Calculated properties

TASK gives a near-interface O vacancy at SiO2 on fully relaxed Si0.25Ge0.75(001) (1.6 Å into the amorphous SiO2 from interface 2, at a site bonded to 2 Si) (remark: one site in one model; one charge is only metastable; the same calculation in HSE06 missed its lab check) a transition level above valence band of Si0.25Ge0.75 (+2/+1) of -0.38 eV, a transition level above valence band of Si0.25Ge0.75 (+2/0) of -1.61 eV and a transition level above valence band of Si0.25Ge0.75 (+1/0) of -2.84 eV.